DFT results

Task: estimate the rev-vdW-DF2 result for Ge2SSe2Sn2Te (Pm) ((2,2) superlattice).
Answer: average Ge nearest-neighbor distance 2.595 Å and average Sn nearest-neighbor distance 2.666 Å